## gas-phase dissociative ionization e⁻ + NiF(dmap) → Ni(dmap) + F⁺ + 2 e⁻, dmap: 1-dimethylamino-2-propoxo
r2SCAN-D4//ωB97X-D3(BJ) results
remark: not checked against measurements
thermochemical threshold energy at 0 K: 23.04 eV

## gas-phase ion-pair formation e⁻ + TaCl(OMe) → TaCl⁻ + OCH3⁺ (rearranged) + e⁻
CCSD(T)//ωB97X-D3(BJ) results
remark: not checked against measurements; a ground state's spin is unsure
thermochemical threshold energy at 0 K: 11.45 eV

## gas-phase ion-pair formation e⁻ + SiHMeCl → SiHMe⁺ + Cl⁻ + e⁻
CCSD(T)//ωB97X-D3(BJ) results
remark: not checked against measurements
thermochemical threshold energy at 0 K: 8.55 eV

## dissociative electron ionisation of isolated B(SiH3)2 (products: B(SiH3), SiH3⁺, 2 e⁻)
B2GP-PLYP-D3(BJ)//ωB97X-D3(BJ) results
remark: not checked against measurements; a structure keeps a stray imaginary mode
thermochemical threshold energy at 0 K: 11.39 eV

## gas-phase ion-pair formation e⁻ + Ru(dmbd)(CO) → Ru(dmbd)⁻ + CO⁺ + e⁻, dmbd: 2,3-dimethylbutadiene
ωB97M-V//ωB97X-D3(BJ) results
remark: not checked against measurements
thermochemical threshold energy at 0 K: 16.04 eV

## gas-phase dissociative electron attachment e⁻ + Me2SO2 → CH3SO2 + CH3⁻, parent molecule: dimethyl sulfone
ωB97M-V//ωB97X-D3(BJ) results
remark: not checked against measurements
thermochemical threshold energy at 0 K: 2.95 eV

## CH3CFCH3⁺ + H + 2e⁻ channel in electron ionization of gaseous CH3CHFCH3, parent molecule: 2-fluoropropane
B2GP-PLYP-D3(BJ)//ωB97X-D3(BJ) results
remark: this method's mean absolute error is over its lab check's limit
thermochemical threshold energy at 0 K: 11.13 eV

## gas-phase electron-impact dissociative ionization RhOCl + e⁻ → Cl⁺ + RhO + 2e⁻
B2GP-PLYP-D3(BJ)//ωB97X-D3(BJ) results
remark: not checked against measurements
thermochemical threshold energy at 0 K: 16.14 eV

## the gas-phase dissociative ionization e⁻ + TaCl4(OPh) → TaCl4 + OPh⁺ + 2 e⁻
ωB97M-V//ωB97X-D3(BJ) results
remark: not checked against measurements
thermochemical threshold energy at 0 K: 11.73 eV

## gas-phase ion-pair formation e⁻ + SnH2Me2 → SnH2Me⁺ + CH3⁻ + e⁻
ωB97M-V//ωB97X-D3(BJ) results
remark: not checked against measurements
thermochemical threshold energy at 0 K: 9.97 eV

## the gas-phase dissociative electron attachment e⁻ + Pt(PF3)4 → Pt(PF3)3⁻ + PF3
ωB97M-V//ωB97X-D3(BJ) results
remark: not checked against measurements
thermochemical threshold energy at 0 K: -0.38 eV

## gas-phase ion-pair formation e⁻ + Zr(MeCp)Me → Zr(MeCp)⁺ + CH3⁻ + e⁻
B2GP-PLYP-D3(BJ)//ωB97X-D3(BJ) results
remark: not checked against measurements
thermochemical threshold energy at 0 K: 8.45 eV

## gas-phase electron-impact dissociative ionization e + Pt(OH)2 → Pt(OH)⁺ + OH + 2e
PBE0-D3(BJ)//ωB97X-D3(BJ) results
remark: not checked against measurements; a ground state's spin is unsure
thermochemical threshold energy at 0 K: 12.65 eV

## gas-phase ion-pair formation e⁻ + AlH2(OEt) → AlH2⁻ + OEt⁺ (rearranged) + e⁻
ωB97M-V//ωB97X-D3(BJ) results
remark: not checked against measurements
thermochemical threshold energy at 0 K: 10.11 eV

## gas-phase dissociative ionization e⁻ + butyrolactone → C4H5O2⁺ (SMILES O=C1[CH]CCO1) (rearranged) + H + 2 e⁻, parent molecule: γ-butyrolactone
CCSD(T)//ωB97X-D3(BJ) results
thermochemical threshold energy at 0 K: 12.59 eV

## the gas-phase dissociative ionization e⁻ + SnH3Me → SnH2Me⁺ + H + 2 e⁻
CCSD(T)//ωB97X-D3(BJ) results
remark: not checked against measurements
thermochemical threshold energy at 0 K: 10.37 eV

## gas-phase dissociative ionization e⁻ + AlMe2Br → AlMe2⁺ + Br + 2 e⁻
PBE0-D3(BJ)//ωB97X-D3(BJ) results
remark: not checked against measurements
thermochemical threshold energy at 0 K: 10.68 eV

## dissociative electron ionisation of isolated IrCl3(NH2) (products: IrCl3, NH2⁺, 2 e⁻)
ωB97M-V//ωB97X-D3(BJ) results
remark: not checked against measurements
thermochemical threshold energy at 0 K: 13.64 eV

## dissociative (e,2e) reaction of gas-phase SnOCl2 leading to atomic Cl and rearranged SnOCl⁺
ωB97M-V//ωB97X-D3(BJ) results
remark: not checked against measurements
thermochemical threshold energy at 0 K: 11.38 eV

## gas-phase dissociative ionization e⁻ + Zr(MeCp) → Zr + MeCp⁺ + 2 e⁻
CCSD(T)//ωB97X-D3(BJ) results
remark: not checked against measurements; a ground state's spin is unsure; an atom's spin-orbit lowering may be too small
thermochemical threshold energy at 0 K: 12.05 eV

## the gas-phase dissociative electron attachment e⁻ + SiCl2(NEtMe) → SiCl2 + NEtMe⁻
B2GP-PLYP-D3(BJ)//ωB97X-D3(BJ) results
remark: not checked against measurements
thermochemical threshold energy at 0 K: 1.75 eV

## gas-phase DEA reaction FeF2 + e⁻ → FeF⁻ + F
PBE0-D3(BJ)//ωB97X-D3(BJ) results
remark: not checked against measurements
thermochemical threshold energy at 0 K: 4.28 eV

## the gas-phase dissociative electron attachment e⁻ + SeHI → SeH + I⁻
B2GP-PLYP-D3(BJ)//ωB97X-D3(BJ) results
remark: not checked against measurements
thermochemical threshold energy at 0 K: -1.25 eV

## gas-phase ion-pair formation e⁻ + SnMe(NH2) → Sn(NH2)⁺ + CH3⁻ + e⁻
B2GP-PLYP-D3(BJ)//ωB97X-D3(BJ) results
remark: not checked against measurements
thermochemical threshold energy at 0 K: 9.03 eV

## gas-phase dissociative ionization e⁻ + ZnMe(NHMe) → ZnMe + NHMe⁺ (rearranged) + 2 e⁻
B2GP-PLYP-D3(BJ)//ωB97X-D3(BJ) results
remark: not checked against measurements
thermochemical threshold energy at 0 K: 9.20 eV

## gas-phase dissociative electron attachment e⁻ + c-C5HF7 → C5HF6⁻ (SMILES F[C]1C(F)=CC(F)(F)C1(F)F) + F, parent molecule: 1,3,3,4,4,5,5-heptafluorocyclopentene
r2SCAN-D4//ωB97X-D3(BJ) results
remark: not checked against measurements
thermochemical threshold energy at 0 K: 2.30 eV

## the gas-phase ion-pair formation e⁻ + RuO2(OH)2 → RuO2(OH)⁺ + OH⁻ + e⁻
PBE0-D3(BJ)//ωB97X-D3(BJ) results
remark: not checked against measurements
thermochemical threshold energy at 0 K: 11.27 eV

## gas-phase dissociative electron attachment e⁻ + In(NMe2)2 → In(NMe2)⁻ + NMe2
PBE0-D3(BJ)//ωB97X-D3(BJ) results
remark: not checked against measurements
thermochemical threshold energy at 0 K: 0.36 eV

## gas-phase dissociative electron attachment e⁻ + MeCN → CN⁻ + CH3, parent molecule: acetonitrile
CCSD(T)//ωB97X-D3(BJ) results
remark: not checked against measurements
thermochemical threshold energy at 0 K: 1.35 eV

## ionizing electron–V(OH) collision yielding OH⁺ + V + 2e in the gas phase
CCSD(T)//ωB97X-D3(BJ) results
remark: not checked against measurements; a ground state's spin is unsure
thermochemical threshold energy at 0 K: 17.29 eV

## gas-phase DEA reaction GaClI + e⁻ → GaI + Cl⁻
CCSD(T)//ωB97X-D3(BJ) results
remark: not checked against measurements
thermochemical threshold energy at 0 K: -1.39 eV

## AlI⁺ + Br + 2e⁻ channel in electron ionization of gaseous AlBrI
CCSD(T)//ωB97X-D3(BJ) results
remark: not checked against measurements
thermochemical threshold energy at 0 K: 11.09 eV